First-principles data

1. Ta2RuCN2 [Cm]: DFT (PBE) Ru-site bond length averaged over the 6 nearest neighbours 2.295 Å
2. NbTaRuO6 [#12]: DFT (PBEsol) Ru-site bond length averaged over the 6 nearest neighbours 2.038 Å